First-principles data

## methylated amorphous SiO₂ as a model for SiOCH, with 2.8 Si–CH₃ nm⁻² and 1.4 OH nm⁻², tricarbonyl(2,3-dimethylbutadiene)ruthenium adsorbed on a full inhibitor layer of (dimethylamino)trimethylsilane (bound by SiMe3(NMe2) + H* → SiC3H9* + C2H7N; 0.7 per nm²), cell footprint 1.45 nm²
r²SCAN+rVV10 results
remark: not checked against measurements; one patch of a glass that a learned potential made; the slab may have a lower form
molecular adsorption energy (negative if bound): -0.60 eV